Computed values

formula & system & functional & remark & result \\
\hline
a free-standing (-101) film of 8 cation layers cut from monoclinic (P21/c) ZrO2 & with 1 HCl taken up on each face per 35 Å² cell & r²SCAN+rVV10 & not checked against measurements & average bond distance in metal layer 1 counting inward from the surface (mean of top and bottom) 2.146 Å; average bond distance in metal layer 2 counting inward from the surface (mean of top and bottom) 2.143 Å; average bond distance in metal layer 3 counting inward from the surface (mean of top and bottom) 2.144 Å; average bond distance in metal layer 4 counting inward from the surface (mean of top and bottom) 2.143 Å \\
freestanding (001)-oriented Hf₀.₅Zr₀.₅O₂ thin film 2 cation layers thick, cut from the ferroelectric orthorhombic Pca2_1 phase & polarization along the c axis, alternating Hf/Zr layers, OH⁻ added to the positive side and H⁺ to the negative side, 1 of each per 26 Å² surface cell & r²SCAN+rVV10 & not checked against measurements; it may have no barrier to the lower form; only metastable & mean bond length in cation plane 1 from the P+ surface 2.081 Å; mean bond length in cation plane 2 from the P+ surface 2.094 Å \\
free-standing (211) slab of antipolar orthorhombic (Pbca) HfO₂ with 4 cation layers & indices defined for lattice constants 10.0, 5.2, 5.0 Å, nothing adsorbed & r²SCAN+rVV10 & not checked against measurements & average bond distance in metal layer 1 counting inward from the surface (mean of top and bottom) 2.110 Å; average bond distance in metal layer 2 counting inward from the surface (mean of top and bottom) 2.131 Å \\
substrate-free brookite-type TiO₂ film ((001) orientation, 2 cation layers) & indices defined for lattice constants 9.2, 5.4, 5.1 Å, nothing adsorbed & r²SCAN+rVV10 & not checked against measurements; the film left that phase as it relaxed, and what it became depends on the search & average bond distance in metal layer 1 counting inward from the surface (mean of top and bottom) 1.831 Å \\